{"formula": "SiO2", "sg": "No. 180", "case": "+2.4% biaxial strain in the (0001) plane, other dimensions held", "xc": "LDA", "remark": "doubtful", "orientationally averaged effective hole mass (harmonic average) [m₀]": 2.872}
{"formula": "Sc2LuAlO6", "sg": "No. 187", "case": "at 3 GPa", "xc": "LAK", "orientationally averaged effective hole mass (harmonic average) [m₀]": 1.262}
{"formula": "AuGaAsCl", "sg": "No. 24", "xc": "GGA-PBE", "remark": "doubtful: the gap is so narrow that the bands may be inverted", "orientationally averaged effective hole mass (harmonic average) [m₀]": 0.335}
{"formula": "Ge2SiN4", "sg": "No. 9", "xc": "PBE+D3(BJ)", "remark": "doubtful", "orientationally averaged effective hole mass (harmonic average) [m₀]": 1.329}
{"formula": "zinc-blende GaN", "sg": "F-43m", "case": "+2.25% uniaxial strain along [001], other dimensions held", "xc": "r2SCAN+D3(BJ)", "orientationally averaged effective hole mass (harmonic average) [m₀]": 0.368, "strain energy E_s [meV per atom]": 5.006, "uniaxial stress σ (positive in tension) [GPa]": 6.594, "experiment": "unstrained GaN (phase not stated): hole mass 0.6 m_e (4 K)"}
{"formula": "PX-phase PbTiO3", "xc": "r²SCAN", "orientationally averaged effective hole mass (harmonic average) [m₀]": 1.106}
{"formula": "HfZrTiO6", "sg": "No. 156", "xc": "GGA-PBE", "orientationally averaged effective hole mass (harmonic average) [m₀]": 0.723}
{"formula": "CuCNO", "sg": "No. 160", "xc": "r²SCAN", "remark": "doubtful", "orientationally averaged effective hole mass (harmonic average) [m₀]": 1.799}